PBE gives a sheet of WNbS3Se (remark: doubtful) a WF of 5.84 eV.
PBE gives a sheet of HfWSe4 (remark: doubtful) a WF of 4.96 eV.